Simulation summary

Calculations on the aqueous oxidation of the Si-C bond of SiF3-CH3 (a cluster model of a low-k organosilicate) by H2O2 (3 further explicit waters, etchant at 1 mol/L, multistep oxidation) with DLPNO-CCSD(T)/CBS//B3LYP-D4 plus ωB97M-V/SMD solvation (remark: this method missed its lab check; the change with temperature is unreliable) yield a per-bond log10 TST rate (rate in s⁻¹) for 1 M etchant at T = 80 °C of -8.6.

Calculations on an O atom (neighbours Ga at 1.84 Å (which has 5 O), Zn at 2.01 Å (4 O), In at 2.13 Å (6 O), In at 2.30 Å (5 O); 3.32 Å from the defect) at an O vacancy holding one H (charge -1; as H on metal; the missing O was bonded to 2 In and 1 Ga; nearest metals Ga at 1.7 Å, In at 1.8 Å, In at 2.2 Å, Ga at 3.3 Å and Zn at 3.5 Å) in amorphous InGaZnO<sub>4</sub> quenched at 3 K/ps with HSE06 on r2SCAN geometries (remark: such values missed their lab check; a learned potential made the glass; it may ionize in a larger cell; metals trap two of the electrons, and in HSE06 such forms are almost never as stable as charge +1) yield an oxygen-17 quadrupolar coupling C_Q of -3.12 MHz and a η (EFG) of 0.37.

Calculations on one CH4 molecule in densified SiO<sub>2</sub> glass (saddle point at a single cell's diffusion bottleneck, in an Si10O10 ring, centered 2.04 Å from the closest atom of the guest-free glass, closest contact d(H–O) = 2.18 Å) with r2SCAN+rVV10 (remark: the glass is a bond-switching model) yield a net Bader charge on the molecule of 0.01 e, a largest bond distance within the molecule of 1.084 Å, a displacement of the most displaced atom of the amorphous host of 0.57 Å and a glass strain energy of 1.02 eV.

With rev-vdW-DF2 on r2SCAN+rVV10 geometries, we obtain for the reaction Si-O + HF → Si-F + H-O of one molecule with one Si-O bond in FSG (SiOF) with 7 at.% F (modeled as Si<sub>36</sub>F<sub>8</sub>O<sub>68</sub>) (cleavage of one 1.62 Å bond selected for a low-lying TS, attacked Si coordinated to 1 F and 3 O, departing O to 2 Si, bond angle 122° at that O) (remark: not checked against measurements; the glass is a bond-switching model) a ΔE(free molecule + empty glass → pre-reaction complex) of -0.32 eV.